DFT results

Formula & Case & Theory & Remark & Activation energy of the vacancy hop relative to Ru's own (barrier difference less binding) [eV] \\
\hline
amorphous Ru$_{72}$B$_{28}$ with one Ru atom replaced by Cu & mean across local environments, one per site & RPBE on r2SCAN geometries & the same calculation in r2SCAN missed its lab check; a learned potential made the glass; some hops differ from the host atom's; sites were chosen for an easy hop of the host's atom & -0.40 \\
amorphous Ru$_{70}$Ta$_{30}$ with one Ru atom replaced by Ti & mean across local environments, one per site & r²SCAN & this method missed its lab check; a learned potential made the glass; only 2 sites gave a value; sites were chosen for an easy hop of the host's atom & -0.70 \\
amorphous Ru$_{50}$Zr$_{50}$ with one Ru atom replaced by Cu & mean across local environments, one per site & r²SCAN & this method missed its lab check; a learned potential made the glass; sites were chosen for an easy hop of the host's atom & 0.13 \\
amorphous Ru$_{50}$Zr$_{50}$ with one Ru atom replaced by Al & mean across local environments, one per site & PBEsol on r2SCAN geometries & the same calculation in r2SCAN missed its lab check; a learned potential made the glass; some hops differ from the host atom's; sites were chosen for an easy hop of the host's atom & 0.44 \\
amorphous Ru$_{50}$Zr$_{50}$ with one Ru atom replaced by Rh & mean across local environments, one per site & PBEsol on r2SCAN geometries & the same calculation in r2SCAN missed its lab check; a learned potential made the glass; sites were chosen for an easy hop of the host's atom & -0.07 \\
Al on Ru's site in amorphous Ru70Ta30 & mean over sites & PBEsol on r2SCAN geometries & the same calculation in r2SCAN missed its lab check; a learned potential made the glass; sites were chosen for an easy hop of the host's atom & -0.42 \\
amorphous Ru$_{70}$Ta$_{30}$ with one Ru atom replaced by W & mean across local environments, one per site & PBEsol on r2SCAN geometries & the same calculation in r2SCAN missed its lab check; a learned potential made the glass; some hops don't start from their lowest state; sites were chosen for an easy hop of the host's atom & -0.30 \\